Calculated properties

According to vdW-DF-cx, orthorhombic Sc2GaN3 (#71) has a theoretical electronic band gap of 0.8 eV.

At the DFT (PBEsol) level, TaMo3 (Cmmm) shows a v_t (polycrystal) of 3.034 km s⁻¹ and a Debye temperature derived from elastic moduli of 402.2 K.

At the DFT-LDA level, tetragonal Al2BP3 (#119) (+1% uniaxial deformation along [100], cell otherwise fixed) shows a hole effective mass (harmonic mean over directions) of 0.333 mₑ.

As measured, unstrained ZnSe (zincblende, F-43m) has a band gap of 2.67 eV. At the GW (G₀W₀@PBE) level, ZnSe (zinc monoselenide) (under biaxial strain of +2% in the (110) plane) shows a theoretical electronic band gap of 2.1 eV.

At the r2SCAN meta-GGA level, tetragonal Ti2HfCN2 (#139) shows an enthalpy of formation of -1.6 eV atom⁻¹.

At the PET-OMAD-S (machine-learned potential) level, zinc blende aluminum monophosphide (under biaxial strain of +0.8% in the (110) plane) shows a strain-induced change in total energy of 1.357 meV per atom and a ⟨σ_∥⟩ (tension positive) of 1.313 GPa.

At the DFT (PBEsol) level, tetragonal TiRhNiAl (#99) shows an enthalpy of formation of -0.7 eV atom⁻¹.

At the optB88-vdW level, cubic Ta (elemental tantalum) (#229) (under biaxial strain of +3% in the (001) plane) shows an ab-plane ρ × λ of 4.564 10⁻¹⁶ Ω m², a bulk resistivity × MFP, c direction of 3.846 10⁻¹⁶ Ω m² and a ⟨σ_∥⟩ (tension positive) of 5.110 GPa.

At the PBE+D3 level, antiperovskite Ca3NSb (uniaxial [001] strain of +2.4%) shows a theoretical minimum direct band gap of 0.304 eV.

At the r2SCAN meta-GGA level, hexagonal SrGa2 (strontium digallide) (#191) shows an ab-plane ρ × λ of 17.23 10⁻¹⁶ Ω m² and a bulk resistivity × MFP, c direction of 38.69 10⁻¹⁶ Ω m².

According to PET-OMat-S (machine-learned potential), rhombohedral Ca2PCl (#166) has an elastic stiffness coefficient c44 of 15.28 GPa, a ν_VRH of 0.255, an aggregate compressional wave velocity V_P of 5.072 km s⁻¹, a v_t (polycrystal) of 2.907 km s⁻¹ and a Debye temperature derived from elastic moduli of 325.2 K.

According to r2SCAN meta-GGA, tetragonal ordered Ge0.75Si0.25 (#115) (uniaxial [001] strain of +1.5%) has a volume of 22 A^3/atom.